Computed values

Q: What does r²SCAN+rVV10 give for PbSe (lead selenide) (#194)?
A: The N(EF) with SOC is 0.01 per eV per atom.

Q: What does r²SCAN+rVV10 give for MgGaBi intermetallic (#216)?
A: The N(EF) with SOC is 0.019 per eV per atom.

Q: What does r²SCAN+rVV10 give for ordered Bi₂Te₂.₅Se₀.₅ (#12)?
A: The N(EF) with SOC is 0.19 per eV per atom.

Q: What does r²SCAN+rVV10 give for Sr₈Bi₅Te (strontium bismuth telluride) (#82)?
A: The N(EF) with SOC is 0.38 per eV per atom.

Task: estimate the DFT (r2SCAN) result for Ba2GaIrO6 (Fm-3m).
Answer: N(EF) with SOC 0.23 per eV per atom

Task: estimate the r²SCAN+rVV10 result for Y₅Te₂ (yttrium telluride) (#15).
Answer: N(EF) with SOC 0.73 per eV per atom

Task: estimate the DFT (r2SCAN) result for Ca₅Al₂Sn intermetallic (#140).
Answer: N(EF) with SOC 0.34 per eV per atom

Task: estimate the r²SCAN+rVV10 result for PbSnSe₂ (lead tin selenide) (#123).
Answer: N(EF) with SOC 0.014 per eV per atom